Calculated properties

According to DFT (PBEsol), the (010) surface of Zr5CaN6 (space group C2/m, no. 12) (slab thickness = 4.9 Å) has a surface energy per unit area of 3.44 J m-2.
According to SCAN+rVV10, PtAuAl4 (space group P4/mmm) has a N(E) within ~0.4 eV of EF of 0.351 states/eV per atom.
At the r²SCAN+SOC level, the neutral Rh vacancy (site 2 of 3) in BiRh4Sr2Sb3 (space group C222, no. 21) (30-atom supercell, elemental reference states) (remark: doubtful: it includes the strain energy of another functional's geometry) shows an E_f of 0.66 eV.
At the DFT (PBEsol) level, the (100) surface of barite-type KBF4 (slab thickness = 13.0 Å) shows a theoretical bandgap of 7.31 eV.
At the DFT (PBEsol) level, Al3CuTi (space group P3m1, no. 156) shows a V/N of 16.2 A^3/atom.
According to DFT (r2SCAN), Zn substituting for Cu (next to 3 Cu and 3 Si) in Ca2Cu4SiGe (space group P-3m1) (1 in 16) has a length of lattice vector a of 4.114 Å, a unit-cell edge length c of 9.897 Å, a ⟨d⟩ from the doped site to its 6 NNs of 2.561 Å and a change in cell volume per atom of 0.300 %.
At the PET-OMat-S (machine-learned potential) level, Al5InPAs5 (space group Cm, no. 8) shows a B0 of 66 GPa.
At the DFT (r2SCAN) level, a substitutional Ru impurity at the Os site in OsSbTe (space group P2_1/c, no. 14) (site fraction 1/16) shows a length of lattice vector a of 6.662 Å, a b-axis lattice constant of 6.564 Å, a unit-cell edge length c of 6.733 Å, a ⟨d⟩ from the doped site to its 6 NNs of 2.650 Å and a change in cell volume per atom of -0.042 %.
According to MACE-MPA-0 (machine-learned potential), ZrNi2Cu (space group I4/mmm) has an arithmetic mean of the Voigt and Reuss shear moduli of 62.01 GPa, a Young's modulus (Voigt–Reuss–Hill average) of 164.2 GPa, a C11 of 209.5 GPa, a C12 of 116.9 GPa, a C13 of 134.3 GPa and a C33 of 216.9 GPa.
According to PET-MAD-S 1.6 (machine-learned potential), Ag5CuAs2S8 (space group C2, no. 5) has a formation energy from the elements of -0.19 eV atom⁻¹.
According to hybrid DFT (HSE06), the (11-20) surface of B2PSb (space group R3m, no. 160) (slab thickness = 6.9 Å) has a theoretical minimum direct band gap of 1.367 eV.
At the HSE03 level, the neutral Rh vacancy in Rh2MgSrGe2 (space group P4mm, no. 99) (24-atom supercell) shows a N(E) within ~0.4 eV of EF of 0.359 states/eV per atom.